DFT results

When the surface reaction MoF₅_ads + Si_ads → MoF₄_ads + SiF_ads on Si-terminated tetragonal MoSi₂(112) is calculated with harmonic transition-state theory on r²SCAN+rVV10//rev-vdW-DF2 (remark: the same calculation in rev-vdW-DF2 missed its lab check on barriers; further bonds break past the saddle), the log10 of the forward rate coefficient in s⁻¹ per surface site at 200 °C, for unit coverages of the reactants is 3.0, the log10 of the forward rate coefficient in s⁻¹ per surface site at 300 °C, for unit coverages of the reactants is 4.8 and the log10 of the forward rate coefficient in s⁻¹ per surface site at 400 °C, for unit coverages of the reactants is 6.1.

We ran r²SCAN+rVV10 on the reaction Si-O + H2O → Si-OH + H-O of one molecule with one Si-O bond in Na₂Si₂O₅ with an amorphous structure (at one 1.67 Å bond picked for a low product, with the attacked Si bonded to 4 O, and the leaving O to 2 Si and 1 Na at angles of 92° and 150° to the bond, in the product) (remark: a learned potential made the glass; other bonds change too) and found that its net Bader charge of the silicon atom under attack is 3.22 e, its Bader effective charge of the departing O atom is -1.53 e, its AIM charge on the oxygen atom from the reactant molecule is -1.49 e and its Bader charge q(H) of the transferred atom is 0.66 e.

When I41/amd TiO₂ (anatase) as a freestanding (100) slab 8 cation layers thick ((2×1) cell, 4 HCl(ads)/72 Å² on each side) is calculated with r²SCAN+rVV10 (remark: not checked against measurements; these methods wrongly put other TiO2 phases below rutile), the ΔE vs. bulk rutile (P42/mnm) + free HCl at 0 K is -53.0 meV per cation and the E_rel of the parent bulk (ref. bulk rutile, P42/mnm) is -4.3 meV per cation.

We ran r²SCAN+rVV10 on rescaled rev-vdW-DF2 geometries on one W atom replacing one Si atom 1.4 Å under the Si-terminated (111) face of NiSi₂ (remark: the same calculation in rev-vdW-DF2 missed its lab check on pure metals) and found that its substitution energy E_sub (W on the Si site, elemental solid reference states) is 1.97 eV and its solute segregation energy (zero at the corresponding site 4.6 Å deep, negative where this site is more stable) is 0.14 eV.

When gaseous CH2(SiCl3)2 (name: bis(trichlorosilyl)methane) is calculated with r²SCAN-D4//ωB97X-D3(BJ) (remark: this method's mean absolute error is over its lab check's limit), the vertical IP is 10.41 eV and the EA_ad is 0.85 eV.

We ran harmonic transition-state theory on r²SCAN+rVV10//rev-vdW-DF2 on the surface reaction Al(CH₃)₂* + ScI₃* ⟶ Al(CH₃)₂I* + ScI₂* on the Al/Sc-terminated Al₃Sc(111) slab (remark: the same calculation in rev-vdW-DF2 missed its lab check on barriers; the saddle is only one stage's, and another may be higher; the barrier may be too low, as DFT didn't follow the whole path; DFT didn't follow the whole path) and found that its log10 of the forward rate coefficient in s⁻¹ per surface site at 200 °C, for unit coverages of the reactants is 2.0, its log10 of the forward rate coefficient in s⁻¹ per surface site at 300 °C, for unit coverages of the reactants is 4.0, its log10 of the forward rate coefficient in s⁻¹ per surface site at 400 °C, for unit coverages of the reactants is 5.5 and its log10(k_rev/s⁻¹) at 300 °C, per site at unit coverages is 13.1.

We ran r²SCAN with HSE06 band edges on substitutional Mn on the Ga site in rhombohedral ZnInGaO₄ in R3m, rhombohedral (dopant-favourable growth limit, (Δμ_Mn, Δμ_Ga) = (-2.6, -2.5) eV with respect to the elements) (remark: a lower state may be missing; the defect may not keep this charge in a larger cell; an unsure finite-size correction; not checked against measurements) and found that its E_form at the VBM (q = +4) is -0.51 eV.

When thermal ALD of RhAl on Al/Rh-terminated RhAl(110) from RhF6, then Al(N(CH3)2)3, then H2 (doses: 10 Pa for 2 s then 100 Pa for 10 s then 100 Pa for 10 s, with 5 s purges) is calculated with a mean-field microkinetic model on r²SCAN+rVV10//rev-vdW-DF2 (worse than guessing on published processes) (remark: this model missed its lab check; saturation is unsure, as dense layers rebuild the surface; growth, off the film's composition; the co-reactant alone keeps depositing its own metal), the net Al GPC at 400 °C is 1.0 atoms/nm² and the net Rh GPC at 400 °C is 2.8 atoms/nm².

When one CO molecule in P-doped amorphous SiO2 (PSG) with eight Si atoms for every P atom (simulation cell Si₃₂P₄O₇₄) (static geometry at the minimum-energy site of one simulation cell, centre 3.19 Å from the closest atom of the guest-free glass, closest contact C···O = 3.13 Å) is calculated with r²SCAN+rVV10 (remark: the glass is a bond-switching model), the highest harmonic vibrational wavenumber of the guest in the rigid glass is 2180 cm^-1, the 2nd highest harmonic frequency of the guest (host atoms fixed) is 120 cm^-1, the rigid-host harmonic frequency ω of guest mode 3 (in descending order of frequency) is 110 cm^-1, the harmonic wavenumber ν̃ of the 4th highest guest mode in a rigid glass matrix is 70 cm^-1, the harmonic wavenumber ν̃ of the 5th highest guest mode in a rigid glass matrix is 60 cm^-1 and the harmonic wavenumber ν̃ of the 6th highest guest mode in a rigid glass matrix is 30 cm^-1.

When a substrate-free layer, 2.33 nm thick, parallel to the (100) plane of cubic TiN in Fm-3m, cubic (11 ML thick) is calculated with RPBE on rescaled r²SCAN geometries (remark: this method missed its lab check on elements' work functions), the WF is 2.77 eV.

We ran HISS on substitutional Br on the O site in monoclinic HfO₂ (O site type: 3 × Hf at mean 2.08 Å, spin polarization 1 μB at q = +2 and 0 μB at q = +1) (remark: it has rearranged away from the named sites; one charge is never the lowest (negative U); the host also self-traps holes; such values missed their lab check) and found that its optical ionization energy (vertical) for hole detrapping from charge +2 is 2.63 eV.

When the gas-phase formation of SiHCl₂SiCl₃ and H₂ from SiH₂Cl₂ and SiHCl₃ by silylation is calculated with ωB97X-D3(BJ), the entropy change from separated reactants to the transition state on the singlet potential energy surface at 298 K and 1 bar is -153.6 J/(mol K) and the ΔZPE‡ (singlet, relative to separated reactants) is -5.0 kJ/mol.

We ran r²SCAN + Boltzmann transport with a constant mean free path on hexagonal TlMo₃Te₃ in P6₃/m, hexagonal (relaxed using the r2SCAN functional) (remark: not checked against measurements; without dispersion, so weakly bound layers or chains may lie too far apart; its Fermi surface is small, so slight doping could change this greatly) and found that its transverse Lorentz-force magnetoresistance Δρ/ρ (mean over three axes, B × MFP = 100 T nm) is 0.80 %, its transverse Lorentz-force magnetoresistance Δρ/ρ (mean over three axes, B × MFP = 1000 T nm) is 58 %, its orbital Δρ/ρ (B ∥ I, three-axis average, Bℓ = 100 T nm) is 0.50 % and its orbital Δρ/ρ (B ∥ I, three-axis average, Bℓ = 1000 T nm) is 30 %.

When gaseous CHF2Cl (name: chlorodifluoromethane) is calculated with r²SCAN-D4//ωB97X-D3(BJ) (remark: this method's mean absolute error is over its lab check's limit), the vertical IP is 12.28 eV.

We ran CCSD(T)-corrected RPA+rSE//r²SCAN+rVV10 on NH₃ adsorbed on silicon (100)-(2×1) terminated with one F per dimer atom (non-dissociative adsorption, θ = 0.85 nm⁻²) (remark: not checked against measurements) and found that its adsorption energy (negative if bound) is -0.53 eV.

We ran transition-state theory on HSE06-D3(BJ)//r²SCAN+rVV10 on the reaction Ru(PhEt)(Et-chd·H)* + H2 → RuH(PhEt)(Et-chd·H)* + H* (with that H on an atom that held the fragment) on amorphous Al₂O₃ slab with a coverage of 7.2 OH nm⁻², holding the O-Ru(PhEt)(Et-chd·H)* complex from addition of Ru(PhEt)(Et-chd) to O-H* (at a gas pressure of 10 Pa, in a 1.11 nm² simulation cell) (remark: not checked against measurements; a by-product's leaving isn't counted; a lower path may exist; a product has no bond to the surface, and might desorb; one patch of a glass that a learned potential made; other bonds change too; the adsorbed and transition states count from slightly different forms of the surface; the product can fall back, so it assumes a further step that takes 1 s; the reference surface relaxed to a lower form; the slab has a lower form; the surface rearranged as it relaxed; with estimated vibrations) and found that its log10(net TOF / s⁻¹) at 150 °C, without competing reactions is -4.9, its log10(net TOF / s⁻¹) at 250 °C, without competing reactions is -3.2, its log10(net TOF / s⁻¹) at 350 °C, without competing reactions is -2.1 and its log10(net TOF / s⁻¹) at 450 °C, without competing reactions is -1.4.